Computed values

r2SCAN meta-GGA run on (110)-oriented Nb3 O10 Ru2 surface (P4_2/mnm) finished: surface energy σ = 1.19 J m⁻²
r2SCAN meta-GGA run on (0001)-oriented Cs1 P1 Sn1 surface (P6_3mc) (remark: may be polar) finished: surface energy σ = 0.31 J m⁻²
r²SCAN+rVV10 run on (111)-oriented In26 P26 Se1 Tc1 surface (F-43m) finished: surface energy σ = 1.02 J m⁻²
r²SCAN+rVV10 run on (111)-oriented As2 Ba1 Sn1 surface (I-42d) finished: surface energy σ = 0.65 J m⁻²